DFT results

compound & space group & case & method & remark & ΔH_f [eV atom⁻¹] \\
\hline
TaAu6Ni & P4/mmm & - & WC & doubtful: it includes the strain energy of another functional's geometry & 0.17 \\
Ca8BiSbTe4Br2 & C222 & - & GGA-PBEsol & - & -1.52 \\
Pt2PdNiSi4 & Pm & - & LAK & doubtful: it includes the strain energy of another functional's geometry & -0.46 \\
KHgNO3Cl2 & P63/mmc & - & GGA-PBEsol & - & -0.92 \\
Al3B3P4As2 & P3m1 & - & MS2 & - & -0.26 \\
SrAuGa & Pnma & - & SevenNet-l3i5 (machine-learned potential) & - & -0.66 \\
In2SnBr4 & C2/m & - & GGA-PBEsol & - & -0.77 \\
CaMnF6 & Fm-3m & - & GGA-PBEsol & - & -2.97 \\
Pb3ZrTi2O9 & P4/mmm & - & rSCAN & doubtful: it includes the strain energy of another functional's geometry & -2.62 \\
KBe2BO3F2 & R-3c & - & rSCAN & doubtful: it includes the strain energy of another functional's geometry & -3.09 \\
LiNbCoAl & P-43m & - & MS0 & doubtful: it includes the strain energy of another functional's geometry & -0.16 \\
SrMgTi2N4 & P4mm & - & GGA-PBEsol & - & -1.31 \\
BaSr3Y2O6 & C2 & - & GGA-PBEsol & - & -2.84 \\
Be2ZnCd2SSe4 & Cc & P1 order with 58% unlike pairs & HSE & - & -0.80 \\
CuCoSnTe4 & Imma & - & BEEF-vdW & - & -0.07 \\
Hf5ZrO3 & R3 & - & DFT-LDA & - & -2.07 \\
CsInSe3 & Cc & - & HSE & - & -0.85 \\
PbCd2S3 & P3m1 & - & r²SCAN & - & -0.66 \\
MgAu2SnS4 & I-42m & - & GGA-PBEsol & - & -0.40 \\
Sn3Pb3S2Te4 & Pm & - & GGA-PBEsol & - & -0.37 \\
PtAs & P63/mmc & - & TM & - & -0.21 \\
Pb3HgSe4 & P4/mmm & - & r2SCAN+rVV10 & doubtful: it includes the strain energy of another functional's geometry & -0.51 \\
TiCo4Cu & F-43m & - & GGA-PBEsol & - & -0.11 \\
AlBiSe & Pnma & - & PBEsol+D3 & doubtful: it includes the strain energy of another functional's geometry & -0.40 \\